Relaxed structures from a DFT study of a free-standing (-111) film of 6 cation layers cut from monoclinic (P21/c) ZrO2; 2×1 cell, bare, doped with 2 Al for Zr and 1 O vacancy per 89 Å² cell

They can include metastable forms, forms that only their symmetry keeps from distorting, and reference structures, such as a clean host or a free molecule. Many lattices were held, and may come from another functional. Learned potentials proposed many of the starting structures, and made any amorphous part.

A film (2 Al, 95 O and 46 Zr atoms), relaxed in r2SCAN+rVV10:
143
Lattice="13.5194 0 0 3.2553 6.5656 0 0 0 32.3" pbc="T T F"
O 8.526 4.442 7.023
O 15.278 4.449 7.043
O 5.532 3.583 7.466
O 12.295 3.583 7.475
O 0.256 0.238 7.578
O 7.024 0.227 7.568
Zr 3.524 4.545 7.924
Zr 10.294 4.546 7.915
O 3.36 2.426 7.964
O 10.127 2.422 7.968
O 3.983 0.036 8.156
O 10.755 0.036 8.186
Zr 5.377 1.628 8.179
Zr 12.133 1.633 8.206
Zr 7.152 4.535 8.445
Zr 2.04 0.924 8.47
Zr 8.809 0.916 8.475
Zr 13.903 4.538 8.472
O 7.348 2.369 8.98
O 14.096 2.376 9.002
O 5.141 5.498 9.18
O 11.904 5.493 9.183
O 2.335 4.669 9.536
O 9.092 4.671 9.514
O 5.128 1.904 10.147
O 11.882 1.904 10.186
O 2.327 1.189 10.55
O 9.105 1.183 10.558
O 6.894 4.313 10.76
O 13.655 4.339 10.777
Zr 7.112 2.124 11.09
Zr 13.85 2.129 11.113
O 0.143 0.08 11.268
O 6.913 0.071 11.251
Zr 5.374 5.692 11.321
Zr 12.126 5.701 11.349
Zr 8.853 5.057 11.514
Zr 15.609 5.074 11.531
O 10.812 4.146 11.615
O 4.048 4.151 11.633
Zr 3.838 2.124 11.772
Zr 10.6 2.13 11.826
O 7.344 6.482 12.086
O 14.104 6.49 12.158
O 1.855 3.037 12.304
O 8.633 3.016 12.303
O 5.781 2.262 12.642
O 12.546 2.316 12.702
O 5.149 6.112 13.354
O 11.91 6.077 13.391
O 9.12 5.284 13.707
O 15.864 5.288 13.77
O 3.599 1.897 13.898
O 10.383 1.925 13.984
Zr 7.132 6.23 14.223
O 6.903 4.197 14.35
Zr 13.843 6.233 14.283
Zr 2.122 3.27 14.513
O 13.686 4.208 14.545
Zr 8.848 3.332 14.556
Zr 5.621 2.599 14.66
Zr 12.344 2.642 14.747
O 7.576 1.745 14.762
O 14.299 1.713 14.772
Zr 3.88 6.238 14.938
Zr 10.55 6.294 14.975
O 5.376 0.62 15.31
O 4.151 4.013 15.3
O 10.804 4.089 15.411
O 12.13 0.604 15.483
O 5.855 6.396 15.838
O 12.511 6.431 15.866
O 8.52 3.815 16.529
O 2.052 3.452 16.558
O 12.662 2.857 16.913
O 5.953 2.814 16.962
O 3.673 5.939 17.126
O 10.216 6.307 17.182
Zr 3.99 3.728 17.401
Zr 10.465 3.903 17.508
O 3.97 1.514 17.597
O 10.417 1.861 17.645
Zr 12.405 0.862 17.66
Zr 2.405 0.26 17.816
Zr 9.072 0.273 17.831
Al 5.87 1.163 17.793
O 14.323 5.859 17.86
Al 7.419 3.6 17.961
Zr 14.163 3.839 18.036
O 0.897 1.575 18.39
O 7.676 1.809 18.449
O 5.983 4.835 18.43
O 12.081 4.813 18.545
O 2.657 3.918 18.936
O 8.967 4.216 18.887
O 5.535 1.103 19.59
O 12.247 1.14 19.669
O 9.371 0.44 20.024
O 2.657 0.456 19.998
O 13.929 3.573 20.132
Zr 0.668 1.348 20.526
O 7.133 3.477 20.479
Zr 7.416 1.363 20.559
O 3.747 5.886 20.654
O 11.039 3.369 20.824
Zr 5.749 4.953 20.777
Zr 12.379 4.966 20.773
O 10.463 5.876 20.765
O 4.375 3.394 20.959
Zr 9.088 4.326 20.98
Zr 2.402 4.354 20.963
Zr 10.91 1.33 21.233
Zr 4.2 1.351 21.169
O 14.379 5.706 21.54
O 7.642 5.753 21.549
O 2.175 2.303 21.732
O 8.976 2.252 21.805
O 12.877 1.648 22.138
O 6.11 1.534 22.165
O 12.195 5.227 22.793
O 5.451 5.289 22.78
O 2.624 4.524 23.103
O 9.356 4.509 23.148
O 3.909 1.085 23.308
O 10.696 1.07 23.341
Zr 2.464 2.533 23.821
Zr 9.21 2.525 23.868
Zr 7.37 5.477 23.856
Zr 14.132 5.466 23.856
Zr 5.875 1.812 24.13
Zr 12.655 1.817 24.133
O 7.276 3.403 24.201
O 14.062 3.41 24.214
O 1.135 1.005 24.252
O 7.891 0.996 24.298
Zr 4.237 5.46 24.375
Zr 10.983 5.456 24.389
O 4.234 3.22 24.74
O 11.004 3.212 24.759
O 15.757 6.423 24.839
O 8.974 6.434 24.854
O 5.989 5.591 25.277
O 12.751 5.59 25.272

A film (2 Al, 95 O and 46 Zr atoms), relaxed in r2SCAN+rVV10:
143
Lattice="13.5194 0 0 3.2553 6.5656 0 0 0 32.3" pbc="T T F"
O 15.376 4.459 7.015
O 8.647 4.45 7.06
O 5.654 3.58 7.469
O 12.381 3.634 7.483
O 0.354 0.249 7.556
O 7.15 0.238 7.592
Zr 3.631 4.556 7.892
Zr 10.405 4.58 7.949
O 3.476 2.436 7.954
O 10.228 2.452 8.018
O 4.089 0.045 8.134
O 10.849 0.055 8.168
Zr 5.482 1.633 8.192
Zr 12.23 1.663 8.193
Zr 2.145 0.931 8.443
Zr 8.922 0.933 8.515
Zr 7.248 4.549 8.464
Zr 14.017 4.56 8.457
O 7.455 2.382 9.013
O 14.2 2.393 8.965
O 5.243 5.505 9.146
O 12.01 5.528 9.271
O 2.438 4.664 9.492
O 9.209 4.747 9.557
O 5.241 1.852 10.17
O 11.982 1.932 10.158
O 2.437 1.186 10.517
O 9.207 1.203 10.603
O 6.98 4.345 10.742
O 13.768 4.354 10.773
Zr 13.959 2.123 11.073
Zr 7.197 2.159 11.12
O 0.239 0.073 11.201
Zr 5.458 5.701 11.306
O 7.075 0.11 11.443
Zr 12.269 5.731 11.418
Zr 8.948 5.113 11.539
Zr 15.716 5.057 11.494
O 4.15 4.138 11.585
O 10.939 4.21 11.725
Zr 3.921 2.118 11.793
Zr 10.7 2.163 11.825
O 7.417 6.492 12.112
O 14.231 6.484 12.194
O 1.958 3 12.275
O 8.697 3.105 12.281
O 12.659 2.285 12.634
O 5.857 2.287 12.675
O 5.204 6.143 13.327
O 15.939 5.24 13.653
O 12.267 6.209 13.663
O 9.16 5.368 13.751
O 3.678 1.89 13.934
O 10.455 2.097 13.878
Al 14.139 6.041 14.016
Zr 7.136 6.257 14.264
O 6.937 4.223 14.354
O 13.751 4.281 14.414
Zr 2.121 3.293 14.522
Zr 8.924 3.337 14.521
Zr 12.375 2.671 14.637
Zr 5.647 2.66 14.696
O 14.283 1.731 14.782
O 7.641 1.762 14.824
Zr 3.83 6.266 14.866
Zr 10.678 6.265 14.881
O 11.955 0.486 15.215
O 4.111 4.055 15.277
O 10.932 4.137 15.284
O 5.43 0.624 15.489
O 5.804 6.418 15.815
O 1.886 3.658 16.505
O 8.696 3.899 16.474
O 12.534 2.743 16.833
O 5.886 2.927 16.878
O 3.536 6.087 16.993
O 10.916 6.217 16.969
O 10.224 1.77 17.417
Zr 10.647 3.804 17.407
Zr 3.822 3.876 17.407
Zr 12.145 0.748 17.53
Zr 5.692 0.93 17.639
O 3.708 1.843 17.602
O 13.879 5.913 17.649
Zr 2.353 0.282 17.797
O 7.601 5.946 17.916
Al 9.093 0.462 18.003
Zr 14.017 3.823 18.064
Zr 7.38 3.91 18.065
O 0.869 1.66 18.398
O 7.626 1.659 18.414
O 5.368 4.833 18.55
O 12.069 4.49 18.709
O 2.43 4.234 18.898
O 9.307 4.013 18.963
O 12.122 1.138 19.551
O 5.432 1.224 19.654
O 9.309 0.439 19.879
O 2.571 0.473 20.019
O 7.105 3.612 20.203
O 13.892 3.559 20.225
Zr 7.347 1.377 20.513
Zr 14.106 1.371 20.479
O 3.643 5.931 20.744
O 10.396 5.922 20.733
Zr 5.591 5.01 20.791
Zr 12.336 4.96 20.764
O 4.247 3.423 20.928
Zr 2.3 4.374 20.98
Zr 9.068 4.371 21.001
O 11.016 3.398 21.091
Zr 10.835 1.348 21.175
Zr 4.09 1.379 21.223
O 14.279 5.742 21.524
O 7.553 5.756 21.561
O 8.849 2.271 21.741
O 2.101 2.306 21.752
O 12.786 1.595 22.093
O 6.043 1.655 22.153
O 5.36 5.291 22.799
O 12.105 5.35 22.796
O 9.278 4.537 23.14
O 2.522 4.555 23.123
O 3.836 1.115 23.328
O 10.595 1.099 23.299
Zr 9.14 2.547 23.837
Zr 2.365 2.563 23.833
Zr 7.286 5.504 23.868
Zr 14.033 5.507 23.851
Zr 12.556 1.842 24.081
Zr 5.806 1.857 24.131
O 7.207 3.442 24.206
O 13.947 3.438 24.152
O 1.045 1.038 24.261
O 7.815 1.043 24.314
Zr 4.139 5.494 24.388
Zr 10.908 5.492 24.389
O 10.92 3.232 24.732
O 4.146 3.255 24.745
O 8.902 6.465 24.839
O 15.655 6.469 24.831
O 5.899 5.628 25.282
O 12.67 5.605 25.285

A film (2 Al, 95 O and 46 Zr atoms), relaxed in r2SCAN+rVV10:
143
Lattice="13.5194 0 0 3.2553 6.5656 0 0 0 32.2" pbc="T T F"
O 8.515 4.455 6.986
O 15.278 4.451 6.982
O 5.525 3.598 7.418
O 12.285 3.597 7.424
O 0.255 0.242 7.518
O 7.012 0.248 7.516
O 3.357 2.443 7.933
O 10.116 2.445 7.93
Zr 3.525 4.562 7.869
Zr 10.275 4.563 7.878
O 10.735 0.05 8.093
O 3.975 0.051 8.091
Zr 5.366 1.645 8.135
Zr 12.125 1.645 8.141
Zr 2.038 0.929 8.416
Zr 8.798 0.934 8.411
Zr 7.138 4.556 8.41
Zr 13.902 4.55 8.404
O 7.337 2.388 8.934
O 14.096 2.383 8.938
O 5.138 5.507 9.134
O 11.894 5.514 9.127
O 9.075 4.71 9.481
O 15.846 4.704 9.473
O 5.124 1.901 10.111
O 11.877 1.9 10.113
O 2.329 1.186 10.496
O 9.084 1.201 10.499
O 6.884 4.334 10.717
O 13.645 4.334 10.71
Zr 7.105 2.137 11.037
Zr 13.85 2.134 11.045
O 0.152 0.084 11.244
O 6.9 0.091 11.227
Zr 5.37 5.702 11.296
Zr 12.121 5.703 11.271
Zr 8.828 5.086 11.493
Zr 15.61 5.069 11.474
O 4.049 4.148 11.575
O 10.789 4.163 11.566
Zr 3.822 2.118 11.732
Zr 10.577 2.145 11.751
O 7.328 6.494 12.084
O 14.102 6.493 12.061
O 1.861 3.031 12.235
O 8.604 3.046 12.263
O 5.777 2.295 12.61
O 12.523 2.323 12.602
O 5.171 6.071 13.347
O 11.912 6.078 13.307
O 9.074 5.329 13.722
O 15.865 5.285 13.7
O 3.61 1.89 13.867
O 10.349 1.914 13.877
Zr 13.872 6.235 14.186
Zr 7.05 6.257 14.284
O 6.898 4.211 14.388
O 13.681 4.211 14.43
Zr 2.118 3.281 14.49
Zr 8.839 3.321 14.524
Zr 5.604 2.639 14.589
Zr 12.347 2.641 14.626
O 7.533 1.733 14.74
O 14.288 1.728 14.655
Zr 3.842 6.269 14.905
Zr 10.604 6.263 14.879
O 4.17 4.01 15.254
O 10.815 4.042 15.271
O 12.103 0.646 15.362
O 5.354 0.655 15.45
O 12.556 6.419 15.758
O 5.771 6.495 15.897
O 2.012 3.517 16.481
O 8.566 3.676 16.524
O 12.637 2.851 16.829
O 3.442 5.905 16.926
O 10.367 6.046 17.03
O 5.959 2.96 17.108
Zr 10.598 3.812 17.378
Zr 3.993 3.927 17.407
Zr 12.41 0.829 17.582
Zr 5.71 0.997 17.595
O 3.752 1.535 17.63
O 10.433 1.781 17.58
Al 2.338 0.374 17.697
Zr 9.154 0.146 17.756
O 14.326 5.81 17.804
Zr 14.183 3.773 17.986
Al 7.594 3.426 18.071
O 0.948 1.465 18.251
O 7.724 1.612 18.342
O 5.522 5.209 18.365
O 12.137 4.726 18.528
O 9.155 4.176 18.814
O 2.612 3.984 18.888
O 5.52 0.956 19.603
O 12.277 1.132 19.589
O 7.084 3.497 19.93
O 9.396 0.402 19.981
O 2.647 0.521 20.025
O 13.949 3.517 20.093
Zr 0.711 1.327 20.44
Zr 7.422 1.318 20.49
Zr 5.708 5.006 20.575
Zr 12.434 4.93 20.737
O 3.728 5.892 20.679
O 10.502 5.864 20.735
O 4.377 3.383 20.795
O 11.067 3.358 20.824
Zr 2.404 4.342 20.925
Zr 9.118 4.343 20.877
Zr 10.935 1.331 21.14
Zr 4.161 1.374 21.139
O 7.619 5.66 21.44
O 14.39 5.681 21.487
O 2.18 2.334 21.72
O 8.906 2.313 21.669
O 6.133 1.641 22.068
O 12.891 1.631 22.066
O 5.462 5.25 22.677
O 12.217 5.189 22.746
O 2.632 4.517 23.075
O 9.368 4.513 23.055
O 3.929 1.066 23.223
O 10.672 1.077 23.228
Zr 2.469 2.531 23.789
Zr 9.215 2.535 23.768
Zr 7.368 5.451 23.755
Zr 14.133 5.465 23.811
Zr 12.656 1.822 24.044
Zr 5.89 1.81 24.055
O 1.142 0.998 24.174
O 7.901 0.982 24.152
O 7.303 3.394 24.166
O 14.074 3.409 24.188
Zr 4.257 5.466 24.262
Zr 10.982 5.451 24.321
O 4.264 3.193 24.669
O 10.994 3.206 24.678
O 8.988 6.429 24.764
O 15.744 6.45 24.759
O 6.004 5.588 25.179
O 12.744 5.605 25.218
